DFT results

| formula | space group | case | functional | remark | result |
|---|---|---|---|---|---|
| ferroelectric lithium metatantalate | R3c | (11-20) face, t_film = 10.4 Å | TPSS | - | ionization potential 6.66 eV |
| MgLuLi2 | Fm-3m | (110) face, t_film = 5.0 Å | WC | - | density of states within about 0.2 eV of the Fermi level 0.939 states/eV per atom |
| Lu4IrCuZn2 | R-3m | (10-10) face, t_film = 6.9 Å | r²SCAN+D3(BJ) | doubtful: it includes the strain energy of another functional's geometry | surface energy 1.74 J/m² |
| HfSn3S2Se6 | P3m1 | Se-site P (site 3 of 6), sublattice concentration 1/18 | PBE+D3(BJ) | - | lattice constant a 3.768 Å; lattice constant c 23.53 Å; mean distance from the doped site to its 3 nearest neighbours 2.568 Å; change in volume per atom -1.852 % |